formula & symmetry & method & result \\
\hline
Se$_2$O & C2, no. 5 & M06-2X & absorption edge at α = 10 μm⁻¹ 5.148 eV; 589 nm reflectivity 21.03 %; optical constant k at λ = 589 nm 0.000; index of refraction at 193 nm 3.430; optical constant k at λ = 193 nm 2.199 \\
In2CrO6 & I-42m & DFT-r2SCAN & absorption edge at α = 10 μm⁻¹ 2.721 eV; 589 nm reflectivity 20.66 %; index of refraction at 589 nm 2.666; optical constant k at λ = 589 nm 0.000; index of refraction at 193 nm 2.025 \\
Ga$_3$NP$_2$ & I-4m2, no. 119 & SCAN+rVV10 & absorption edge at α = 10 μm⁻¹ 2.224 eV; 589 nm reflectivity 30.38 %; index of refraction at 589 nm 3.412; optical constant k at λ = 589 nm 0.373; index of refraction at 193 nm 2.050; optical constant k at λ = 193 nm 2.992 \\
HgZn$_3$Cd$_2$S$_3$Se$_3$ & Cm, no. 8 & DFT-r2SCAN & absorption edge at α = 10 μm⁻¹ 2.682 eV; 589 nm reflectivity 22.25 %; index of refraction at 589 nm 2.749; optical constant k at λ = 589 nm 0.296; index of refraction at 193 nm 2.237; optical constant k at λ = 193 nm 2.043 \\
GaAgP$_2$S$_6$ & C2, no. 5 & DFT (LDA) & absorption edge at α = 10 μm⁻¹ 2.627 eV; 589 nm reflectivity 26.54 %; index of refraction at 589 nm 3.115; optical constant k at λ = 589 nm 0.168; index of refraction at 193 nm 2.552; optical constant k at λ = 193 nm 2.071 \\
Be$_8$Se$_7$O & P3m1, no. 156 & DFT-HSE06 & absorption edge at α = 10 μm⁻¹ 5.189 eV; 589 nm reflectivity 17.36 %; index of refraction at 589 nm 2.428; optical constant k at λ = 589 nm 0.000; index of refraction at 193 nm 3.975; optical constant k at λ = 193 nm 1.207 \\
Bi$_3$Ir$_4$SbSe$_4$ & R3, no. 146 & DFT-r2SCAN & absorption edge at α = 10 μm⁻¹ 1.496 eV; 589 nm reflectivity 53.09 %; index of refraction at 589 nm 5.013; optical constant k at λ = 589 nm 2.567; index of refraction at 193 nm 1.646; optical constant k at λ = 193 nm 2.465 \\
Bi$_2$OS$_2$ & Cmc2$_1$, no. 36 & TASK & absorption edge at α = 10 μm⁻¹ 3.047 eV; 589 nm reflectivity 27.32 %; index of refraction at 589 nm 3.190; optical constant k at λ = 589 nm 0.000; index of refraction at 193 nm 1.286; optical constant k at λ = 193 nm 2.151 \\
MgZnCdS2Se & Cc & DFT-r2SCAN & absorption edge at α = 10 μm⁻¹ 3.891 eV; 589 nm reflectivity 17.58 %; index of refraction at 589 nm 2.444; optical constant k at λ = 589 nm 0.000; index of refraction at 193 nm 2.398; optical constant k at λ = 193 nm 1.504 \\
V$_2$Ta$_2$PbO$_{11}$ & R-3m, no. 166 & DFT-HSE06 & absorption edge at α = 10 μm⁻¹ 4.820 eV; 589 nm reflectivity 12.18 %; index of refraction at 589 nm 2.072; optical constant k at λ = 589 nm 0.000; index of refraction at 193 nm 2.412; optical constant k at λ = 193 nm 1.266 \\
AuCuRb$_2$Cl$_6$ & I4/mmm, no. 139 & DFT-PBEsol & absorption edge at α = 10 μm⁻¹ 0.329 eV; index of refraction at 589 nm 1.159; index of refraction at 193 nm 2.035; optical constant k at λ = 193 nm 0.357 \\
Mo3SiGe5 & C2 & DFT-HSE06 & absorption edge at α = 10 μm⁻¹ 1.230 eV; 589 nm reflectivity 56.24 %; index of refraction at 589 nm 5.457; optical constant k at λ = 589 nm 2.862; index of refraction at 193 nm 2.708; optical constant k at λ = 193 nm 3.587 \\
InAgMg$_2$S$_4$ & Fmm2, no. 42 & MN12-SX & absorption edge at α = 10 μm⁻¹ 3.742 eV; 589 nm reflectivity 15.68 %; index of refraction at 589 nm 2.311; optical constant k at λ = 589 nm 0.000; index of refraction at 193 nm 2.626; optical constant k at λ = 193 nm 0.947 \\
GaInO$_3$ & Cmc2$_1$, no. 36 & DD-r2SCANH & absorption edge at α = 10 μm⁻¹ 5.266 eV; 589 nm reflectivity 8.669 %; index of refraction at 589 nm 1.835; optical constant k at λ = 589 nm 0.000; index of refraction at 193 nm 2.060; optical constant k at λ = 193 nm 0.325 \\
Ca2MoO5 & I4mm & ωB97X & absorption edge at α = 10 μm⁻¹ 9.828 eV; 589 nm reflectivity 6.167 %; index of refraction at 589 nm 1.661; optical constant k at λ = 589 nm 0.000; index of refraction at 193 nm 1.779; optical constant k at λ = 193 nm 0.000 \\
W3TeO12 & R-3 & DFT-HSE06 & absorption edge at α = 10 μm⁻¹ 3.688 eV; 589 nm reflectivity 19.00 %; index of refraction at 589 nm 2.545; optical constant k at λ = 589 nm 0.000; index of refraction at 193 nm 1.565; optical constant k at λ = 193 nm 1.615 \\